- Y<sub>3</sub>GeTe<sub>2</sub>(11-20) slab [P-3m1, #164], 8.5 Å thick layer: LDA (remark: doubtful: it includes the strain energy of another functional's geometry) E<sub>surf</sub> 1.18 J m⁻²
- Ni<sub>2</sub>PtSi<sub>4</sub>(11-20) slab [R-3m, #166], 7.3 Å thick layer: LDA (remark: doubtful: it includes the strain energy of another functional's geometry) E<sub>surf</sub> 2.00 J m⁻²
- ZnAgAu<sub>2</sub>(110) slab [P4/mmm, #123], 8.5 Å thick layer: r2SCAN+D3(BJ) E<sub>surf</sub> 1.34 J m⁻²
- In<sub>4</sub>NP<sub>3</sub>(11-20) slab [P3m1, #156], 6.0 Å thick layer: r2SCAN E<sub>surf</sub> 0.62 J m⁻²
- Ga<sub>3</sub>ZnSc<sub>3</sub>Ge<sub>2</sub>(10-10) slab [P-62m, #189], 5.9 Å thick layer: r2SCAN+D3(BJ) E<sub>surf</sub> 1.28 J m⁻²
- NiIr<sub>3</sub>(100) slab [I4/mmm, #139], 9.4 Å thick layer: r2SCAN E<sub>surf</sub> 3.02 J m⁻²
- PdCo<sub>4</sub>Sc<sub>5</sub>(110) slab [P4/mmm, #123], 6.5 Å thick layer: HSE06 (remark: doubtful: it includes the strain energy of another functional's geometry) E<sub>surf</sub> 1.89 J m⁻²
- GaSc<sub>3</sub>N<sub>4</sub>(010) slab [C2/m, #12], 7.8 Å thick layer: PET-MAD-S 1.6 (machine-learned potential) E<sub>surf</sub> 2.82 J m⁻²
- MoW<sub>2</sub>Ta<sub>3</sub>(010) slab [Cmmm, #65], 13.6 Å thick layer: r2SCAN E<sub>surf</sub> 2.99 J m⁻²
- Cu<sub>5</sub>Rh(10-10) slab [R32, #155], 3.8 Å thick layer: HSE12 (remark: doubtful: it includes the strain energy of another functional's geometry) E<sub>surf</sub> 1.65 J m⁻²
- AlSiP<sub>3</sub>(100) slab [Pnma, #62], 5.9 Å thick layer: PBEsol (remark: doubtful: the cells may differ in a second way, such as a distortion that only some of them made, so their differences needn't come from the stated change) E<sub>surf</sub> 0.59 J m⁻²
- Ta4W [I4/m], (100) surface, 7.3 Å film: PBEsol E<sub>surf</sub> 3.23 J m⁻²